{"formula": "HfNi2Pt", "sg": "P4/mmm, #123", "xc": "r²SCAN", "calculated density [g/cm3]": 14.73, "energy relative to the most stable decomposition products [meV/atom]": 7, "E_coh per atom [eV per atom]": 6.08, "DOS(E_F) [per eV per atom]": 0.18}
{"formula": "Zr3C2Sb2", "sg": "P-3m1, #164", "xc": "r²SCAN", "calculated density [g/cm3]": 6.36, "energy relative to the most stable decomposition products [meV/atom]": 42, "E_coh per atom [eV per atom]": 6.15, "DOS(E_F) [per eV per atom]": 0.18}
{"formula": "Sn7Te8", "sg": "P4/mmm", "xc": "r2SCAN+rVV10", "calculated density [g/cm3]": 6.36, "energy relative to the most stable decomposition products [meV/atom]": 51, "E_coh per atom [eV per atom]": 3.17, "DOS(E_F) [per eV per atom]": 0.51}
{"formula": "Cs3BiO3", "sg": "P2_13, #198", "xc": "r2SCAN+rVV10", "calculated density [g/cm3]": 5.71, "energy relative to the most stable decomposition products [meV/atom]": -106, "E_coh per atom [eV per atom]": 3.45}
{"formula": "LiSrZnAlO4", "sg": "I-4, #82", "xc": "r²SCAN", "calculated density [g/cm3]": 4.38, "energy relative to the most stable decomposition products [meV/atom]": 25, "E_coh per atom [eV per atom]": 5.10}
{"formula": "LiGeBO4", "sg": "I-4, #82", "xc": "r²SCAN", "calculated density [g/cm3]": 3.67, "energy relative to the most stable decomposition products [meV/atom]": -16, "E_coh per atom [eV per atom]": 5.55}
{"formula": "Sr3ZrGe2O9", "sg": "P-3m1", "xc": "r²SCAN", "calculated density [g/cm3]": 5.94, "energy relative to the most stable decomposition products [meV/atom]": 34, "E_coh per atom [eV per atom]": 5.80}
{"formula": "Ti6PdAu", "sg": "Pm-3, #200", "xc": "GGA-PBEsol", "calculated density [g/cm3]": 7.76, "energy relative to the most stable decomposition products [meV/atom]": 2, "DOS(E_F) [per eV per atom]": 1.10}